{"compound": "VSe2O6", "space_group": "P21/c", "method": "r2SCAN+U shifted to the HSE06 gap", "refractive index at 589 nm nearly normal to the ab plane": 2.01, "refractive index for 589 nm light polarised parallel to the b-axis": 2.03, "refractive index at 589 nm for light polarized at 10° to a": 2.19}
{"compound": "Gd4TiO4Se4", "space_group": "C2/m", "method": "r2SCAN shifted to the HSE06 gap", "refractive index for 589 nm light polarised parallel to the b-axis": 1.98, "principal refractive index at 589 nm (axis inclined 5° to c)": 2.57, "refractive index nearly perpendicular to (100) at a wavelength of 589 nm": 2.64}